First-principles data

DFT (PBEsol) gives Heusler HfPd2Sn [Fm-3m] (on the lattice of TiPd2Sn) a mean density of states in a window of roughly ±0.2 eV centred on EF of 0.380 states/eV per atom and an average vF of 5.561 10⁵ m/s.
DFT (PBEsol) predicts that Zr₆CB₅ [P4/mmm] has a wavenumber of the lowest-lying optical phonon at the Brillouin zone centre (negative if imaginary) of 70.54 cm-1, a basal-plane ρe-ph at room temperature of 10.26 μΩ·cm, a phonon contribution to the c-axis resistivity at room temperature of 13.75 μΩ·cm, a λ of 0.413 and an electron mean free path λ (300 K) of 7.984 nm.